[r2SCAN+rVV10] triclinic C7H14N4OS in P-1: effective mass mn* for electrons 18° away from [11−1] = 3.6 m_0, effective mass mn* for electrons 13° away from [111] = 8.0 m_0, effective mass mn* for electrons 17° away from [1−10] = 14 m_0
[r2SCAN+U] monoclinic RbCe(CO3)2 in C2/c: me* at 14° from the (100) plane normal = 38 m_0
[r2SCAN+U] Mn6O7F5 in P1: effective mass mn* for electrons 10° away from [1−10] = 1.1 m_0, me* at 11° from the ab-plane normal = 3.9 m_0, effective mass mn* for electrons 9° away from [110] = 15 m_0
[r2SCAN+U+rVV10] monoclinic NaFeCl5 in C2/c: effective mass of electrons at an angle of 3° to the crystallographic a axis = 4.6 m_0, electron effective mass along b = 13 m_0, me* at 3° from the ab-plane normal = 24 m_0
[DFT (r2SCAN)] wolframite-type scandium tantalate: effective mass of electrons at an angle of 7° to the crystallographic a axis = 2.0 m_0, me* at 7° from the ab-plane normal = 2.3 m_0, electron effective mass along b = 3.0 m_0
[DFT (r2SCAN)] orthorhombic K3GaH6 in Cmc21: electron effective mass along the a axis = 0.71 m_0, electron effective mass along b = 0.74 m_0, electron m* (∥ c) = 3.3 m_0
[r2SCAN+rVV10] triclinic C26H26BrN3O3 in P1: effective electron mass along a direction 6° from [010] = 37 m_0
[r2SCAN+rVV10] trigonal TlYCdCl6 in P-31c: electron effective mass in the ab plane = 0.65 m_0, electron m* (∥ c) = 1.6 m_0
[r2SCAN+rVV10] orthorhombic Cs2PdRh2S4 in Fmmm: electron effective mass along the a axis = 0.71 m_0, electron effective mass along b = 29 m_0
[r2SCAN+U] triclinic Sr2Co(SeO3)3 in P-1: effective electron mass along a direction 3° from [010] = 18 m_0, effective mass mn* for electrons 19° away from [101] = 36 m_0
[DFT (r2SCAN)] tetragonal Hf2Pd2GaSb in I-42d: electron effective mass in the ab plane = 0.47 m_0, electron m* (∥ c) = 1.2 m_0
[r2SCAN+U] trigonal NaBaCrF6 in P312: electron effective mass in the ab plane = 13 m_0, electron m* (∥ c) = 11 m_0
[r2SCAN+rVV10] BaSr2CaS4 in P2/m: electron effective mass along b = 0.44 m_0, me* along [101] = 0.44 m_0, me* along [10−1] = 0.47 m_0
[DFT (r2SCAN)] K2Tl(HF2)F4 in P-1: effective mass of electrons at an angle of 17° to the crystallographic a axis = 0.70 m_0, effective mass mn* for electrons 12° away from [110] = 0.95 m_0, me* at 12° from the ab-plane normal = 1.3 m_0
[DFT (r2SCAN)] Sr2H2Po in I4/mmm: electron effective mass in the ab plane = 0.45 m_0, electron m* (∥ c) = 0.28 m_0
[r2SCAN+rVV10] monoclinic C7H10O5 in P21: effective mass of electrons at an angle of 4° to the crystallographic a axis = 8.1 m_0, me* at 4° from the ab-plane normal = 39 m_0
[r2SCAN+rVV10] orthorhombic Bi5O7I in Ibca: electron effective mass along b = 0.77 m_0, electron effective mass along the a axis = 1.1 m_0, electron m* (∥ c) = 1.3 m_0
[r2SCAN+rVV10] triclinic CuS2Cl6 in P-1: effective mass mn* for electrons 6° away from [111] = 4.0 m_0, effective mass mn* for electrons 10° away from [01−1] = 5.7 m_0, effective mass of electrons at an angle of 17° to the crystallographic a axis = 28 m_0
[r2SCAN+rVV10] monoclinic C11H12O4 in Cc: electron effective mass along b = 4.1 m_0, electron effective mass perpendicular to the ab plane = 5.7 m_0, electron effective mass along the a axis = 22 m_0
[r2SCAN+U] rhombohedral CuCo2Fe3(PO4)6 in R3: electron effective mass in the ab plane = 14 m_0, electron m* (∥ c) = 7.4 m_0
[r2SCAN+U] triclinic La2MgWO6 in P-1: me* at 2° from c = 2.2 m_0, me* at 15° from the (100) plane normal = 8.3 m_0, effective mass mn* for electrons 19° away from [11−1] = 31 m_0
[DFT (r2SCAN)] triclinic Ba8Ga10O5(BO3)12 in P-1: electron effective mass at 19° from the normal to the ac plane = 0.52 m_0, effective mass mn* for electrons 21° away from [10−1] = 0.55 m_0, effective mass mn* for electrons 9° away from [101] = 0.56 m_0
[r2SCAN+rVV10] C8H12Cl2N6O4 in C2/c: electron effective mass along b = 4.9 m_0
[r2SCAN+U] orthorhombic NaNi4(PO4)3 in Pnnm: electron m* (∥ c) = 7.1 m_0, electron effective mass along the a axis = 9.8 m_0, electron effective mass along b = 35 m_0